Relaxed structures from a DFT study of an In vacancy near the interface of Al2O3 on In-terminated InP(001)

They can include metastable forms and reference structures, such as a clean host or a free molecule. Learned potentials proposed many of the starting structures, and made any amorphous part.

A periodic cell (Al58H2In55O98P48, charge +1), relaxed in r2SCAN:
261
Lattice="11.8136 0 0 0 11.8136 0 0.3338 0.4991 31.6408" pbc="T T T"
In 6.474 5.708 0.009
In 0.525 0.135 0.074
O 7.91 10.844 0.105
In 8.998 3.036 0.15
In 2.773 3.302 0.218
In 11.509 6.284 0.17
In 6.076 0.021 0.428
In 8.931 9.22 0.912
In 2.948 9.076 1.004
P 4.528 4.746 1.552
P 7.42 1.761 1.71
P 10.292 4.633 1.704
P 1.554 1.712 1.825
P 1.362 7.399 1.849
P 7.321 7.478 1.779
P 10.656 10.767 1.866
P 4.562 10.627 2.053
In 5.895 3.259 3.147
In 8.969 0.283 3.211
In 11.821 3.181 3.195
In 3.063 6.054 3.224
In 8.847 6.075 3.262
In 0.046 9.092 3.324
In 2.973 0.316 3.392
In 5.977 8.97 3.384
P 1.542 4.604 4.705
P 10.36 7.562 4.732
P 7.506 10.545 4.708
P 4.533 1.768 4.759
P 10.367 1.754 4.764
P 7.376 4.623 4.753
P 4.419 7.562 4.801
P 1.548 10.546 4.808
In 5.99 0.203 6.174
In 11.836 0.228 6.213
In 2.991 3.167 6.239
In 8.87 3.176 6.237
In 5.934 6.099 6.248
In 11.877 6.099 6.183
In 8.919 9.051 6.23
In 2.996 9.078 6.283
P 1.512 1.684 7.719
P 7.415 1.674 7.716
P 4.457 4.634 7.738
P 10.382 4.641 7.694
P 1.505 7.58 7.713
P 7.423 7.58 7.722
P 10.378 10.546 7.709
P 4.506 10.565 7.705
In 3.005 0.208 9.177
In 8.891 0.196 9.18
In 5.931 3.144 9.19
In 11.829 3.155 9.187
In 2.98 6.114 9.19
In 8.899 6.081 9.188
In 5.947 9.068 9.185
In 11.839 9.056 9.177
P 1.498 10.556 10.65
P 4.458 1.685 10.696
P 10.344 1.675 10.678
P 7.437 4.577 10.697
P 1.485 4.657 10.665
P 4.48 7.573 10.677
P 10.375 7.561 10.661
P 7.418 10.536 10.68
In 5.993 0.249 12.148
In 11.811 0.193 12.144
In 2.954 3.183 12.121
In 5.96 6.072 12.134
In 2.938 9.037 12.085
In 8.91 9.044 12.11
In 8.867 3.075 12.23
In 11.829 6.101 12.175
P 4.428 10.569 13.532
P 1.398 1.782 13.583
P 4.46 4.62 13.628
P 7.528 7.495 13.648
P 1.486 7.615 13.644
P 10.376 10.466 13.603
P 10.326 4.628 13.661
P 7.457 1.565 13.801
In 5.766 8.861 14.756
In 2.879 0.25 14.912
In 5.925 3.161 15.124
In 2.916 6.073 15.059
In 11.702 3.143 15.195
In 11.729 8.959 15.179
In 9.012 6.07 15.293
In 8.868 11.685 15.265
P 4.346 1.624 16.426
P 1.339 10.736 16.395
P 4.522 7.551 16.495
P 1.341 4.796 16.59
P 10.27 1.541 16.677
P 7.4 4.586 16.733
P 10.321 7.611 16.871
In 8.566 9.579 17.309
In 3.023 9.254 17.492
In 2.875 3.166 17.679
In 8.236 2.47 17.947
In 6.364 6.574 17.977
P 5.285 0.321 18.083
In 0.298 0.472 18.196
O 6.693 0.978 18.151
O 1.532 8.028 18.375
O 7.166 8.408 18.412
In 0.354 6.329 18.488
O 1.475 2.065 18.806
O 4.418 3.395 19.073
O 2.642 10.274 19.337
O 8.571 10.39 19.31
O 4.442 0.682 19.486
H 8.759 2.144 19.597
O 3.408 6.046 19.645
Al 1.318 9.08 19.756
O 0.681 4.644 19.896
O 6.106 5.89 19.94
Al 7.092 9.389 19.924
Al 4.629 4.883 19.958
O 11.412 9.388 19.981
O 11.508 11.834 20.115
O 5.509 10.04 20.183
Al 1.096 2.965 20.266
Al 10.078 10.689 20.287
Al 3.993 10.817 20.378
Al 4.534 2.305 20.603
O 11.694 6.985 20.614
O 6.418 2.325 20.834
O 11.381 2.527 21.037
Al 8.036 1.538 21.125
Al 3.097 6.863 21.119
O 2.257 8.375 21.101
O 2.617 2.947 21.199
O 7.252 8.2 21.307
O 9.518 0.495 21.371
Al 0.446 5.546 21.388
O 4.797 4.004 21.519
Al 6.216 6.758 21.529
Al 10.947 8.393 21.488
O 9.536 9.605 21.581
Al 11.35 0.836 21.807
O 8.562 3.145 21.864
O 3.118 10.691 22.005
O 4.355 1.092 22.073
Al 6.682 3.699 22.085
O 2.121 5.682 22.098
O 4.548 6.929 22.124
O 7.293 12.004 22.127
Al 10.289 3.328 22.219
O 10.948 4.954 22.431
O 1.226 0.958 22.521
O 6.903 5.451 22.528
Al 3.05 4.092 22.555
O 9.869 7.437 22.637
Al 8.458 8.582 22.655
O 0.315 9.092 22.668
Al 2.13 9.281 22.654
Al 2.864 0.423 22.876
Al 5.905 0.935 22.87
Al 8.958 11.511 23.024
O 10.839 11.489 23.233
O 10.977 2.319 23.484
O 6.411 2.588 23.46
O 1.593 3.747 23.735
Al 10.231 6.082 23.676
O 4.144 4.744 23.82
O 2.874 8.105 23.785
Al 3.807 6.564 23.942
O 8.514 9.985 23.851
Al 1.017 2.064 23.953
O 7.582 7.705 23.987
Al 11.753 10.229 24.005
O 8.788 1.125 24.146
Al 7.212 6.009 24.225
O 1.743 10.305 24.282
O 2.877 1.275 24.438
O 8.922 5.202 24.439
O 6.114 0.403 24.591
O 11.716 6.392 24.61
Al 7.275 1.757 24.766
Al 1.162 5.113 24.865
O 5.297 6.807 24.861
Al 10.269 1.624 25.107
Al 8.154 8.945 25.281
Al 2.383 8.955 25.27
O 12.079 1.398 25.402
Al 5 4.593 25.372
O 6.755 4.722 25.358
O 2.616 5.935 25.371
O 10.961 9.559 25.424
O 6.34 9.544 25.57
O 9.42 7.575 25.739
Al 8.488 4.124 25.889
Al 11.352 7.772 25.897
Al 3.702 1.398 26.028
O 10.181 3.304 25.982
O 4.603 2.976 26.1
Al 5.394 8.14 26.054
Al 6.068 11.211 26.076
O 7.778 2.494 26.223
O 1.024 4.274 26.437
O 1.229 8.307 26.409
O 3.721 8.719 26.376
O 9.714 0.459 26.479
O 4.552 11.805 26.723
O 8.567 9.716 26.889
Al 10.246 10.514 26.897
Al 0.755 0.955 26.996
O 4.495 5.325 27.011
Al 2.612 5.074 27.14
Al 11.403 3.579 27.24
O 11.076 6.53 27.204
Al 9.31 6.637 27.232
O 6.553 7.439 27.244
O 12.054 11.16 27.247
O 2.396 1.436 27.265
O 8.622 5.044 27.426
O 6.925 12.074 27.403
Al 8.406 1.284 27.58
Al 2.592 8.069 27.77
Al 4.816 3.635 27.874
O 11.541 1.979 28.037
O 1.919 6.405 28.108
Al 5.549 6.32 28.281
Al 7.648 8.852 28.252
O 3.071 3.778 28.353
O 10.8 9.416 28.421
Al 5.379 12.151 28.53
O 4.888 2.06 28.597
O 6.152 4.619 28.645
Al 12.078 6.125 28.562
O 4.147 7.527 28.567
O 6.071 9.68 28.601
O 8.556 2.673 28.74
O 8.834 7.468 28.655
O 11.668 4.419 28.816
Al 0.408 10.347 28.779
Al 3.066 1.915 28.917
Al 7.881 4.251 28.906
O 2.001 9.51 28.868
O 9.218 12.118 29.022
O 3.678 11.94 29.321
Al 10.671 1.208 29.413
Al 5.174 8.554 29.576
Al 10.003 8.39 29.68
O 11.476 7.109 29.81
O 8.465 9.54 29.758
O 6.137 7.098 29.932
O 11.799 11.696 29.903
Al 3.025 10.501 29.977
Al 8.05 11.21 29.991
O 6.445 12.018 30.014
O 1.744 2.147 30.128
Al 0.571 3.485 30.173
O 8.132 4.825 30.613
O 10.916 2.472 30.721
O 4.184 9.381 30.722
H 4.295 2.995 30.862
O 1.283 4.732 31.196
O 10.359 8.423 31.435
O 2.125 10.837 31.441

A periodic cell (Al58H2In55O98P48, charge +2, net moment 1 μB), relaxed in r2SCAN:
261
Lattice="11.8136 0 0 0 11.8136 0 0.3338 0.4991 31.6408" pbc="T T T"
In 0.521 0.163 0.093
O 7.92 10.881 0.135
In 8.97 3.106 0.15
In 2.762 3.377 0.228
In 11.492 6.354 0.161
In 6.087 0.058 0.476
In 2.958 9.102 1.007
In 8.955 9.278 0.964
P 4.55 4.79 1.547
P 7.443 1.806 1.717
P 10.312 4.677 1.69
P 1.589 1.748 1.82
P 1.381 7.419 1.841
P 7.346 7.517 1.776
P 10.69 10.817 1.885
P 4.577 10.64 2.059
In 5.934 3.313 3.141
In 9.011 0.347 3.216
In 0.05 3.229 3.176
In 3.103 6.096 3.219
In 8.887 6.117 3.251
In 0.1 9.13 3.316
In 3.018 0.362 3.386
In 6.02 9.006 3.387
P 4.605 1.794 4.74
P 1.608 4.627 4.687
P 7.442 4.652 4.739
P 10.423 7.592 4.71
P 7.575 10.576 4.689
P 10.44 1.793 4.756
P 4.481 7.583 4.796
P 1.617 10.571 4.79
In 0.149 6.14 6.148
In 6.078 0.24 6.153
In 0.107 0.261 6.187
In 3.078 3.199 6.213
In 8.956 3.224 6.219
In 6.019 6.131 6.231
In 9.011 9.097 6.205
In 3.075 9.114 6.264
P 1.621 1.697 7.686
P 7.531 1.694 7.687
P 4.564 4.646 7.71
P 10.496 4.674 7.662
P 1.601 7.599 7.687
P 7.533 7.611 7.682
P 4.607 10.588 7.671
P 10.501 10.559 7.691
In 3.123 0.233 9.142
In 9.03 0.229 9.137
In 0.149 3.19 9.134
In 3.097 6.139 9.142
In 9.044 6.145 9.136
In 6.059 9.09 9.136
In 6.058 3.165 9.151
In 0.158 9.08 9.169
P 10.517 1.692 10.633
P 7.579 4.633 10.609
P 1.636 4.66 10.625
P 4.612 7.574 10.618
P 1.69 10.533 10.642
P 7.557 10.555 10.604
P 4.595 1.696 10.655
P 10.523 7.581 10.662
In 0.22 0.223 12.067
In 6.1 0.206 12.071
In 3.117 3.205 12.081
In 9.055 3.184 12.091
In 0.201 6.107 12.138
In 6.122 6.115 12.071
In 3.165 9.034 12.104
In 8.982 9.039 12.058
P 10.53 10.494 13.492
P 1.666 1.725 13.574
P 7.561 1.698 13.6
P 4.681 4.606 13.566
P 10.529 4.614 13.627
P 1.675 7.605 13.628
P 7.574 7.555 13.586
P 4.724 10.47 13.56
In 9.24 0.322 14.86
In 3.256 12.037 14.877
In 3.264 6.143 14.975
In 6.048 3.106 15.13
In 11.917 3.078 15.1
In 9.178 6.217 15.078
In 11.842 8.96 15.07
In 6.339 9.214 15.115
P 1.527 10.737 16.243
P 1.871 4.488 16.395
P 4.896 1.246 16.548
P 4.733 7.654 16.52
P 7.605 4.666 16.557
P 10.593 1.463 16.71
P 10.498 7.626 16.719
In 8.58 9.311 17.047
In 2.953 9.133 17.476
In 3.152 2.659 17.599
In 8.816 2.845 17.776
In 6.443 6.436 17.968
O 1.518 7.851 18.339
In 1.425 5.813 18.414
In 0.683 11.917 18.351
O 7.636 8 18.543
O 1.526 1.965 18.814
O 8.783 10.281 18.973
P 5.373 11.728 18.998
O 4.295 3.297 19.196
O 2.093 10.286 19.296
H 8.374 2.37 19.394
O 6.744 0.331 19.497
O 4.947 10.256 19.517
O 3.206 5.989 19.688
O 4.135 0.624 19.845
Al 1.044 8.708 19.789
O 0.616 4.588 19.915
O 5.933 5.828 19.921
Al 7.983 8.962 19.945
Al 4.483 4.817 19.989
O 11.258 9.364 19.982
Al 1.023 2.881 20.245
Al 10.046 10.742 20.17
O 11.483 11.836 20.151
Al 3.409 10.765 20.356
O 11.903 7.133 20.719
Al 4.273 2.331 20.838
Al 7.669 1.289 20.898
O 11.272 2.494 20.997
O 6.151 2.31 21.052
O 2.326 8.447 21.056
O 9.282 0.365 21.203
Al 2.997 6.851 21.216
O 2.456 2.905 21.283
O 7.108 8.122 21.298
O 9.212 9.394 21.251
Al 0.351 5.555 21.376
Al 6.09 6.671 21.509
Al 10.842 8.373 21.485
O 4.547 4.075 21.596
O 8.439 3.042 21.744
Al 11.252 0.828 21.798
O 2.95 10.719 22.048
O 2.006 5.671 22.134
O 4.462 6.905 22.138
Al 10.145 3.298 22.153
Al 6.732 3.648 22.162
O 7.105 12.002 22.249
O 10.787 4.963 22.335
O 4.161 1.203 22.366
O 6.818 5.425 22.544
O 1.094 0.944 22.598
Al 2.93 4.104 22.624
O 9.77 7.45 22.614
O 11.999 9.145 22.634
Al 1.998 9.28 22.649
Al 8.304 8.53 22.669
Al 5.776 1.056 22.983
Al 8.77 11.592 23.015
Al 2.71 0.39 23.055
O 10.659 11.457 23.099
O 10.837 2.33 23.461
O 6.365 2.673 23.6
Al 10.124 6.069 23.655
O 8.469 9.971 23.748
O 1.463 3.772 23.779
O 2.746 8.108 23.769
O 4.02 4.75 23.918
Al 0.875 2.097 23.986
O 7.502 7.715 24.017
Al 11.629 10.29 23.977
Al 3.697 6.568 24.053
O 8.689 1.138 24.191
O 1.637 10.342 24.249
Al 7.057 6.04 24.261
O 8.806 5.224 24.431
O 2.685 1.259 24.592
O 11.606 6.4 24.58
O 6.005 0.463 24.69
O 5.234 6.893 24.838
Al 7.194 1.768 24.873
Al 1.056 5.146 24.907
Al 10.146 1.688 25.158
Al 2.283 8.991 25.258
Al 8.096 8.991 25.273
O 11.935 1.42 25.418
Al 4.936 4.478 25.402
O 6.663 4.758 25.41
O 2.49 6.007 25.404
O 10.866 9.617 25.399
O 6.289 9.597 25.554
O 9.354 7.618 25.735
Al 8.41 4.176 25.911
Al 11.26 7.808 25.885
O 10.117 3.375 25.988
Al 3.605 1.369 26.12
Al 5.33 8.201 26.053
O 4.551 2.914 26.157
Al 5.993 11.234 26.152
O 7.74 2.545 26.283
O 3.636 8.764 26.337
O 1.132 8.35 26.392
O 9.622 0.507 26.515
O 0.952 4.298 26.47
O 4.467 11.785 26.807
O 8.499 9.768 26.872
Al 10.177 10.566 26.91
Al 0.664 0.997 27.012
O 4.417 5.309 26.985
Al 2.54 5.098 27.173
O 11.009 6.555 27.19
Al 9.243 6.68 27.237
O 6.502 7.469 27.214
O 11.979 11.193 27.237
O 2.302 1.446 27.342
Al 11.32 3.624 27.278
O 8.555 5.09 27.442
O 6.857 12.13 27.449
Al 8.343 1.329 27.65
Al 2.521 8.104 27.754
Al 4.744 3.646 27.924
O 11.454 2.02 28.05
O 1.848 6.448 28.113
Al 5.497 6.344 28.248
Al 7.587 8.9 28.246
O 3.001 3.803 28.379
O 10.729 9.464 28.414
O 4.097 7.554 28.505
O 5.99 9.716 28.545
O 6.086 4.651 28.645
Al 12.005 6.166 28.564
O 8.774 7.522 28.649
Al 5.318 12.167 28.599
O 4.82 2.077 28.654
O 8.488 2.723 28.791
O 11.606 4.463 28.845
Al 0.345 10.384 28.775
Al 7.817 4.302 28.931
O 1.938 9.54 28.851
Al 2.999 1.93 28.977
O 9.177 12.168 29.063
O 3.617 11.966 29.385
Al 10.638 1.247 29.457
Al 5.111 8.582 29.535
Al 9.941 8.441 29.684
O 8.389 9.58 29.748
O 11.399 7.152 29.803
O 6.082 7.137 29.897
O 11.773 11.731 29.906
Al 2.955 10.51 29.989
Al 8.025 11.248 30.034
O 6.406 12.021 30.061
O 1.677 2.179 30.165
Al 0.529 3.538 30.207
O 8.091 4.896 30.618
O 10.877 2.522 30.742
O 4.126 9.384 30.695
H 4.242 3.09 30.817
O 1.266 4.793 31.197
O 10.351 8.514 31.422
O 2.074 10.828 31.463
In 6.779 6.289 31.637

A periodic cell (Al58H2In55O98P48, charge +3), relaxed in r2SCAN:
261
Lattice="11.8136 0 0 0 11.8136 0 0.3338 0.4991 31.6408" pbc="T T T"
In 6.448 5.778 -0.002
In 0.524 0.159 0.091
O 7.93 10.878 0.133
In 8.972 3.1 0.163
In 2.763 3.363 0.231
In 11.499 6.338 0.166
In 6.09 0.041 0.477
In 2.951 9.089 0.995
In 8.949 9.26 0.961
P 4.554 4.765 1.556
P 7.446 1.784 1.726
P 10.316 4.661 1.702
P 1.591 1.729 1.825
P 1.384 7.402 1.847
P 7.346 7.496 1.785
P 10.693 10.79 1.89
P 4.576 10.616 2.058
In 9.007 0.311 3.222
In 0.042 3.198 3.184
In 5.929 3.279 3.153
In 3.097 6.066 3.223
In 8.88 6.089 3.261
In 0.091 9.1 3.326
In 3.012 0.328 3.39
In 6.007 8.975 3.391
P 1.601 4.592 4.699
P 10.419 7.554 4.73
P 7.566 10.537 4.703
P 4.597 1.754 4.756
P 10.435 1.754 4.768
P 7.439 4.617 4.754
P 4.476 7.546 4.808
P 1.613 10.535 4.804
In 0.093 0.215 6.199
In 6.063 0.19 6.168
In 3.06 3.152 6.223
In 8.946 3.177 6.229
In 0.135 6.091 6.165
In 6.006 6.088 6.241
In 8.99 9.046 6.219
In 3.063 9.067 6.275
P 1.605 1.647 7.709
P 7.519 1.644 7.704
P 4.551 4.597 7.724
P 10.486 4.615 7.69
P 1.595 7.546 7.709
P 7.521 7.55 7.714
P 4.599 10.526 7.701
P 10.479 10.511 7.706
In 3.102 0.169 9.151
In 9.006 0.172 9.157
In 0.127 3.123 9.165
In 6.04 3.112 9.157
In 3.08 6.074 9.16
In 9.018 6.066 9.165
In 0.127 9.018 9.168
In 6.044 9.02 9.167
P 1.639 10.488 10.648
P 7.534 10.496 10.642
P 4.58 1.638 10.666
P 10.485 1.629 10.676
P 7.569 4.533 10.664
P 1.63 4.587 10.66
P 4.604 7.485 10.669
P 10.507 7.506 10.676
In 3.117 3.13 12.105
In 6.101 5.994 12.115
In 3.086 8.953 12.063
In 9.014 9.008 12.065
In 0.167 11.964 12.112
In 6.099 12.001 12.087
In 9.01 3.058 12.178
In 0.17 6.022 12.151
P 10.506 10.437 13.545
P 4.62 10.459 13.505
P 1.635 1.683 13.602
P 1.665 7.511 13.636
P 7.621 7.457 13.595
P 7.581 1.515 13.743
P 4.696 4.457 13.673
P 10.484 4.547 13.663
In 6.062 8.935 14.873
In 3.066 11.868 14.888
In 3.23 6.038 14.984
In 11.829 2.97 15.117
In 11.799 8.837 15.055
In 8.973 11.681 15.148
In 6.153 3.004 15.225
In 9.181 6.129 15.17
P 1.397 10.641 16.276
P 1.757 4.483 16.404
P 4.684 7.576 16.553
P 4.672 1.095 16.681
P 10.535 1.351 16.703
P 7.616 4.595 16.691
P 10.481 7.564 16.789
In 8.708 9.438 17.088
In 2.963 9.171 17.484
In 3.049 2.741 17.638
In 8.843 2.735 17.855
In 6.513 6.504 17.981
In 0.561 11.975 18.342
In 1.409 5.851 18.426
O 1.532 7.878 18.352
O 7.594 8.171 18.513
P 5.104 11.961 18.672
O 1.491 1.982 18.857
O 4.564 10.472 18.88
O 6.53 0.358 18.991
O 8.802 10.399 19.033
O 4.319 3.348 19.16
O 1.923 10.349 19.288
H 8.413 2.184 19.456
O 3.23 6.013 19.675
O 4.052 0.735 19.77
Al 1.01 8.744 19.784
O 0.638 4.632 19.942
O 5.968 5.895 19.915
Al 4.527 4.865 19.965
Al 8.006 9.062 19.96
O 11.212 9.381 19.98
Al 10.071 10.806 20.235
Al 3.273 10.898 20.221
O 11.503 11.875 20.218
Al 1.033 2.923 20.285
O 11.915 7.179 20.732
Al 4.325 2.375 20.814
O 6.218 2.334 20.964
O 11.274 2.564 21.014
O 2.342 8.488 21.014
Al 7.833 1.502 21.055
Al 3.016 6.896 21.192
O 9.352 0.467 21.288
O 2.517 2.976 21.268
O 7.12 8.196 21.288
O 9.213 9.482 21.299
Al 0.372 5.607 21.399
Al 6.116 6.735 21.509
Al 10.852 8.417 21.504
O 4.656 4.097 21.574
O 8.449 3.129 21.792
Al 11.256 0.902 21.854
O 2.966 10.777 21.95
Al 6.631 3.721 22.139
O 2.042 5.717 22.129
O 4.481 6.95 22.114
Al 10.172 3.372 22.192
O 7.149 12.042 22.185
O 4.203 1.213 22.308
O 10.812 5.026 22.366
O 6.831 5.482 22.539
O 1.131 1.008 22.582
Al 2.951 4.149 22.625
O 9.777 7.503 22.619
O 12.033 9.194 22.622
Al 2.037 9.327 22.606
Al 8.312 8.585 22.684
Al 2.738 0.422 23.022
Al 5.801 1.035 22.961
Al 8.806 11.617 23.046
O 10.694 11.497 23.151
O 10.868 2.347 23.454
O 6.35 2.675 23.55
Al 10.134 6.138 23.686
O 2.782 8.157 23.737
O 1.487 3.812 23.767
O 8.475 10.013 23.777
O 4.058 4.784 23.887
Al 0.933 2.128 24.002
Al 3.719 6.608 24.036
O 7.515 7.749 24.015
Al 11.678 10.323 23.987
O 8.697 1.193 24.173
O 1.701 10.399 24.209
Al 7.075 6.072 24.261
O 8.825 5.258 24.431
O 2.725 1.307 24.558
O 11.639 6.449 24.578
O 6.043 0.467 24.66
O 5.256 6.913 24.832
Al 7.193 1.814 24.852
Al 1.078 5.186 24.903
Al 10.171 1.708 25.151
Al 2.329 9.035 25.233
Al 8.114 9.011 25.287
O 11.968 1.448 25.416
Al 4.948 4.519 25.394
O 6.679 4.767 25.384
O 2.523 6.035 25.381
O 10.907 9.64 25.398
O 6.314 9.615 25.558
O 9.387 7.635 25.715
Al 8.431 4.196 25.904
Al 11.3 7.845 25.888
O 10.138 3.395 25.974
Al 3.625 1.401 26.109
O 4.572 2.945 26.137
Al 5.358 8.219 26.06
Al 6.013 11.254 26.14
O 7.75 2.568 26.27
O 3.671 8.797 26.318
O 1.176 8.388 26.365
O 9.641 0.523 26.492
O 0.975 4.328 26.459
O 4.485 11.812 26.778
O 8.532 9.781 26.877
Al 10.203 10.587 26.913
Al 0.683 1.021 27.017
O 4.439 5.334 26.977
Al 2.565 5.121 27.171
O 11.042 6.59 27.186
Al 9.273 6.701 27.226
O 6.54 7.478 27.202
O 11.998 11.217 27.238
O 2.324 1.473 27.329
Al 11.341 3.648 27.269
O 8.584 5.11 27.433
O 6.873 12.148 27.435
Al 8.362 1.343 27.633
Al 2.551 8.135 27.735
Al 4.769 3.666 27.911
O 11.466 2.043 28.043
O 1.874 6.479 28.095
Al 5.529 6.361 28.243
Al 7.62 8.912 28.252
O 3.027 3.825 28.37
O 10.76 9.474 28.411
O 4.131 7.58 28.479
O 6.024 9.723 28.546
O 4.841 2.096 28.635
O 6.116 4.665 28.625
Al 12.035 6.19 28.561
O 8.805 7.533 28.644
Al 5.342 12.19 28.593
O 8.523 2.736 28.77
O 11.633 4.486 28.835
O 1.966 9.565 28.834
Al 0.37 10.404 28.775
Al 7.846 4.312 28.923
Al 3.02 1.953 28.973
O 9.192 12.175 29.044
Al 10.644 1.268 29.448
O 3.642 11.985 29.373
Al 5.136 8.593 29.533
Al 9.971 8.448 29.685
O 8.422 9.591 29.749
O 11.439 7.173 29.805
O 6.096 7.14 29.896
O 11.78 11.75 29.901
Al 2.982 10.527 29.98
Al 8.046 11.258 30.03
O 6.428 12.036 30.053
O 1.689 2.194 30.152
Al 0.537 3.549 30.203
O 8.102 4.89 30.618
O 10.882 2.537 30.736
O 4.144 9.394 30.688
H 4.239 3.08 30.81
O 1.273 4.797 31.203
O 10.348 8.489 31.431
O 2.084 10.831 31.448
